DFT results

At the r2SCAN meta-GGA level, Ga2Pt2Ni3 in C2/m, #12 shows a maximum ρλ over the transport axes of 15.6 ×10⁻¹⁶ Ω m² and a spin polarization of the current of 48 %.
According to r2SCAN meta-GGA, CaNi5Sn3 in Cmcm has a maximum ρλ over the transport axes of 27.8 ×10⁻¹⁶ Ω m².
According to r2SCAN meta-GGA, Mg2Ir5GaSi2 in P4/mbm has a maximum ρλ over the transport axes of 39.8 ×10⁻¹⁶ Ω m².
At the r2SCAN meta-GGA level, CoAcC2 in Amm2, #38 shows a maximum ρλ over the transport axes of 59.0 ×10⁻¹⁶ Ω m².
According to r2SCAN+rVV10, LaCaN in P4/nmm, #129 has a maximum ρλ over the transport axes of 111 ×10⁻¹⁶ Ω m² and a spin polarization of the current of -32 %.
At the r2SCAN meta-GGA level, SnPd2Y2 in Immm, #71 shows a maximum ρλ over the transport axes of 45.0 ×10⁻¹⁶ Ω m².
According to r2SCAN meta-GGA, C14 Laves phase Li2Ca in P63/mmc has a maximum ρλ over the transport axes of 18.0 ×10⁻¹⁶ Ω m².
At the r2SCAN meta-GGA level, ZnRuTa in Cmcm, #63 shows a maximum ρλ over the transport axes of 30.1 ×10⁻¹⁶ Ω m².
At the r2SCAN meta-GGA level, Ni15Fe4Ge in P4/mmm, #123 shows a maximum ρλ over the transport axes of 17.7 ×10⁻¹⁶ Ω m² and a spin polarization of the current of 68 %.
At the r2SCAN meta-GGA level, Sn2ZnY6 in P-62m, #189 shows a maximum ρλ over the transport axes of 91.2 ×10⁻¹⁶ Ω m² and a spin polarization of the current of 58 %.
At the r2SCAN meta-GGA level, RhPdO3 in Cmmm, #65 shows a maximum ρλ over the transport axes of 57.0 ×10⁻¹⁶ Ω m².
At the r2SCAN meta-GGA level, Co2YSb2 in I4/mmm, #139 shows a maximum ρλ over the transport axes of 22.6 ×10⁻¹⁶ Ω m² and a spin polarization of the current of 39 %.